Simulation summary

Within HSE06, the MgZnS₂(010) surface in Pnma (9.1 Å thick film) is found to have an electron affinity of 3.1 eV.